Simulation summary

bare W(110) surface, reaction Hf(NEtMe)4 → C12H31HfN4* + H* (by C-H scission; Hf(NEtMe)4 = tetrakis(ethylmethylamido)hafnium) at a full inhibitor layer of butanethiol (bound by BuSH → C4H9* + S* + ½ H2; 2.7 per nm²), 1.48 nm² cell | r2SCAN+rVV10 (remark: the inhibitors move aside, over an unknown barrier) | Bader charge of the reacting W atom at the transition state: 0.12 e | Bader charge of the reacting C atom at the transition state: 0.49 e | Bader charge of the reacting H atom at the transition state: -0.32 e